Computed values

crystal & space group & method & result \\
\hline
SnBeAsP & No. 24 & DFT-r2SCAN & second-order elastic constant C$_{11}$ 122 GPa; second-order elastic constant C$_{12}$ 51.1 GPa; second-order elastic constant C$_{13}$ 47.6 GPa; second-order elastic constant C$_{22}$ 123 GPa; second-order elastic constant C$_{23}$ 48.2 GPa; second-order elastic constant C$_{33}$ 122 GPa \\
GaZnCuSe$_3$ & No. 8 & DFT-r2SCAN & second-order elastic constant C$_{46}$ -8.9 GPa \\